With GGA-PBEsol, we obtain for Y3PdMg2 (space group #123) a density of states within about 0.2 eV of the Fermi level of 0.833 states/eV per atom.
Calculations on Pd8Al (space group I4/mmm) with LDA (remark: doubtful) yield a density of states within about 0.2 eV of the Fermi level of 1.070 states/eV per atom.
Calculations on CaAl2As2 (space group #194) (keeping the CaTl2As2 lattice) with evGW0@r2SCAN yield a computed band gap of 0.54 eV.
With r²SCAN, we obtain for TaV5Rh2 (space group P-4m2) (+2% biaxial strain in the (001) plane) an energy relative to the unstrained cell of 16.14 meV/atom and a mean in-plane stress, positive in tension of 9.107 GPa.
Calculations on MgCo2BiO6 (space group R3) (at 8 GPa) with r²SCAN yield a volume of 9.7 Å³ per atom.
With HISS, we obtain for Nb4Au3 (space group P6/mmm) an elastic constant C33 of 341.3 GPa, an elastic constant C44 of 78.01 GPa, a Poisson's ratio (Hill average) of 0.350, a longitudinal speed of sound in a polycrystal of 4.685 km/s, a transverse speed of sound in a polycrystal of 2.251 km/s and an elastic Debye temperature of 289.4 K.
With PET-OMat-S (machine-learned potential), we obtain for Ta5Cr3 (space group #123) a lowest optical phonon at the zone centre (negative if imaginary) of 38.97 cm⁻¹.
With r2SCAN+rVV10, we obtain for BaCaMnO4 (space group I4mm) (+1.5% uniaxial strain along [001], other dimensions held) (remark: doubtful) a mean electron effective mass of 0.41 electron masses.